boron-doped amorphous silica (4 B per 15 Si, Si<sub>30</sub>B<sub>8</sub>O<sub>72</sub> supercell), reaction Si-O + H2O → Si-OH + H-O of one molecule with one Si-O bond, unreacted host alone, at one 1.62 Å bond selected for a low saddle-point energy, between the attacked Si (bonded to 4 O) and the leaving O (bonded to 2 Si, bond angle 149°) by r²SCAN+rVV10 (remark: the glass is a bond-switching model) => Bader charge of the attacked Si 3.27 e, Bader charge of the leaving O -1.63 e
β-trisilicon tetranitride, B<sub>Si</sub>-H<sub>i</sub> pair, μ<sub>tot</sub>(q = -1) = 1 μB, μ<sub>tot</sub>(q = -2) = 0 μB, q = -1 in a metastable atomic configuration by DD-r²SCAN (remark: it has rearranged away from the named sites; one charge is never the lowest (negative U); the pair isn't bound at some charges; such values missed their lab check) => relaxation energy (charge -1, from the geometry of charge -2) 0.94 eV, Huang Rhys factor (charge -1, from the geometry of charge -2) 11, effective phonon energy (charge -1, along the -1/-2 configuration coordinate) 76 meV, relaxation energy (charge -2, from the geometry of charge -1) 1.01 eV, Huang Rhys factor (charge -2, from the geometry of charge -1) 11, effective phonon energy (charge -2, along the -1/-2 configuration coordinate) 85 meV
a-InGaZnO<sub>4</sub>, Zn atom (bonded to 4 O at 1.95 to 2.03 Å), no defects, quench #1 by DFT (r2SCAN) (remark: such values missed their lab check; a learned potential made the glass) => quadrupole coupling C_Q of ⁶⁷Zn 24.0 MHz, field-gradient asymmetry η 0.48
bare wurtzite ZnO(10-10), ordered monolayer of the thiol C12H26S (R-SH → RS* + H*, R = dodecyl, H* on a surface anion) by optB88-vdW on rev-vdW-DF2 geometries (remark: this kind of calculation missed its lab check) => packing density with the lowest energy per molecule (out of 2.98, 3.98 and 4.47) 2.98 molecules/nm²
amorphous phase of In-Ga-Zn-O with 3:1:2 cation stoichiometry, O atom (bonded to 4 In at 2.11 to 2.28 Å), no defects, quench #5 by r²SCAN with semicore states (remark: such values missed their lab check; a learned potential made the glass) => quadrupole coupling C_Q of ¹⁷O -0.61 MHz
α-aluminium oxide, V<sub>Al</sub> defect, μ<sub>tot</sub>(q = -1) = 2 μB, μ<sub>tot</sub>(q = -2) = 1 μB, q = -1 in a metastable atomic configuration by DFT (r2SCAN) (remark: less sure for a partly filled level; such values missed their lab check) => relaxation energy (charge -1, from the geometry of charge -2) 0.53 eV, Huang Rhys factor (charge -1, from the geometry of charge -2) 6.9, effective phonon energy (charge -1, along the -1/-2 configuration coordinate) 43 meV, relaxation energy (charge -2, from the geometry of charge -1) 0.61 eV, Huang Rhys factor (charge -2, from the geometry of charge -1) 8.4, effective phonon energy (charge -2, along the -1/-2 configuration coordinate) 45 meV
Cu<sub>2</sub>O(100) model of the Cu native oxide, with 5.6 bridging OH sites per nm², reaction O-H* + Ru(tmm)(CO)3 → O-Ru(CO)3(tmm·H)* (Ru(tmm)(CO)3 = tricarbonyl(trimethylenemethane)ruthenium) at a full inhibitor layer of 3-hexyne (bound by hexyne + H* → C6H11*; 2.8 per nm²), less one molecule per cell,, cell footprint 1.43 nm² by HSE06-D3(BJ)//r²SCAN+rVV10 (remark: not checked against measurements) => transition-state energy (relative to the separated reactants) 1.00 eV, activation barrier (from the adsorbed state) 1.90 eV, shift of the transition-state energy by the inhibitor (inhibited less uninhibited surface, each at its best site) 0.69 eV, reaction energy (from the separated reactants to the adsorbed products) 0.54 eV
one gallium atom on an unsupported 1T-phase PtS<sub>2</sub> monolayer with one sulfur vacancy on the upper side, relaxed adsorption geometry, approach from above by r²SCAN+rVV10 (remark: this method missed its lab check) => height above the sheet's mid-plane 2.17 Å
gaseous TeBr3, name: tellurium tribromide by ωB97M-V//ωB97X-D3(BJ) => change in the cation's energy on relaxing from the neutral's geometry -1.31 eV, change in the anion's energy on relaxing from the neutral's geometry -0.78 eV
bare TiN(100) surface relative to an amorphous Si<sub>3</sub>N<sub>4</sub> surface with NH<sub>2</sub> and NH densities of 4.3 and 4.3 nm⁻², initial uptake of tricarbonyl(trimethylenemethane)ruthenium after the inhibitor butylamine (100 Pa; a full layer wherever it stays), under 10 Pa of precursor by transition-state theory on r²SCAN+rVV10 (no better than guessing on published processes) (remark: this method missed its lab check on sticking probabilities; first steps on ideal surfaces, not a film's selectivity; one patch of a glass that a learned potential made; the limits are for a further step that takes 1 s or no time; the slab has a lower form; this approach missed its lab check on selectivity; uptake on Si3N4 is rough; uptake on TiN(100) may be too low) => lower limit of log10 of the uptake rate on TiN(100) over that on Si3N4 (150 °C) -36.8, lower limit of log10 of the uptake rate on TiN(100) over that on Si3N4 (350 °C) -25.6, upper limit of log10 of the uptake rate on TiN(100) over that on Si3N4 (150 °C) -32.8, upper limit of log10 of the uptake rate on TiN(100) over that on Si3N4 (350 °C) -21.5
reaction Hf(NH<sub>2</sub>)<sub>3</sub>(g) + e⁻ → Hf(NH<sub>2</sub>)<sub>2</sub>(g) + NH<sub>2</sub>⁻(g) by CCSD(T)//ωB97X-D3(BJ) (remark: not checked against measurements; the spin-orbit correction may lower a closed shell slightly too much) => thermochemical threshold energy at 0 K 3.46 eV
alpha-quartz SiO2 [P3221], vacancy of O, net spin 0 μB at charge 0 and 1 μB at charge -1 by HISS (remark: the same atoms are lower as another defect; this method missed its lab check) => transition level above valence band (0/-1) 8.64 eV, transition level below conduction band (0/-1) 0.34 eV